Simulation summary

| Compound | Space group | Theory | Mixing enthalpy with respect to Cc GaAlTe3 and Cc GaAlSe3 [meV/atom] |
|---|---|---|---|
| ordered GaAlTe1.5Se1.5 | P1 | GGA-PBEsol | 24.07 |